DFT results

crystal  space group  system  theory  tensile surface stress τ averaged over in-plane directions [N/m]
tetragonal Ca$_{4}$BiSbO  I4mm  (110) facet, a half layer of Ca termination above Ca$_{2}$BiSbO  r2SCAN+rVV10  0.3
L12 Pt3Sn  Pm-3m  (110) surface, ending in half a plane of Pt over PtSn  r2SCAN  1.6
(0 1 0) triclinic La6OsI10 surface  P-1, no. 2  I termination above I and LaI  r2SCAN+rVV10  0.0
trigonal InSiO$_{3}$  P$\bar{3}$1m  (0001) facet, In termination above 3 O  r2SCAN  -0.3
L12 LaPd$_{3}$  Pm$\bar{3}$m  (111) facet, LaPd$_{3}$ termination above LaPd$_{3}$  r2SCAN  2.0
β-FeB  Pnma  (210) surface, ending in B over Fe  r2SCAN  4.5
hexagonal ScCrC$_{2}$  P6$_{3}$/mmc  (10$\bar{1}$0) facet, Cr (out of CrC$_{2}$) termination above 2 C (out of CrC$_{2}$) and 2 Sc  r2SCAN  2.3
SrRh2As2  I4/mmm  (101) surface, ending in As over Rh  r2SCAN  1.0
monoclinic Nb$_{2}$Se  C2/m  (100) facet, Se termination above 2 Nb  r2SCAN  0.6
cubic Pd$_{3}$In  Pm$\bar{3}$m  (111) facet, Pd$_{3}$In termination above Pd$_{3}$In  r2SCAN  1.8
tetragonal Mg$_{2}$Zn$_{3}$SeS$_{4}$  I$\bar{4}$m2  (001) facet, a half layer of Zn termination above S, Zn, S and Mg  r2SCAN  -0.5
C15 CaPt$_{2}$  Fd$\bar{3}$m  (100) facet, a half layer of Pt termination above Ca  r2SCAN  1.6
tetragonal ZrTiAs  I4/mmm  (103) facet, a half layer of Ti termination above As  r2SCAN  2.3
YAu3  Pmmn  (010) surface, ending in half a plane of YAu over Au  r2SCAN  0.9
hexagonal gadolinium indate  -  (11$\bar{2}$0) facet, O termination above 2 O, 3 In, 2 O, O and Gd$_{6}$O$_{6}$  r2SCAN  1.0
rhombohedral TiNbC$_{2}$  R$\bar{3}$m  (10$\bar{1}$1) facet, a half layer of Nb termination above C  r2SCAN  0.7
orthorhombic Fe$_{2}$B (iron hemiboride)  Fddd  (111) facet, Fe termination above 2 Fe  r2SCAN  1.8
trigonal SrMg$_{5}$P$_{4}$  P$\bar{3}$m1  (10$\bar{1}$2) facet, Mg termination above Mg and P  r2SCAN  0.7
tetragonal ZrCuSn$_{2}$  P4/nmm  (101) facet, Sn termination above CuSn  r2SCAN  1.9
hexagonal ZrRhSn  P$\bar{6}$2c  (10$\bar{1}$0) facet, Zr termination above Zr and 2 Rh  r2SCAN  2.2
monoclinic BaPdSn  P2$_{1}$/c  (010) facet, Pd termination above BaSn  r2SCAN  0.3
η-carbide-type Ti$_{4}$Ir$_{2}$O  -  (100) facet, a half layer of Ti termination above Ti  r2SCAN  1.4
orthorhombic BaCu$_{2}$Te$_{2}$  Pnma  (001) facet, Ba termination above Te  r2SCAN+rVV10  0.0
monoclinic Ti$_{2}$NbC$_{2}$  C2/c  (101) facet, Ti$_{2}$NbC$_{2}$ termination above Ti$_{2}$NbC$_{2}$  r2SCAN  1.8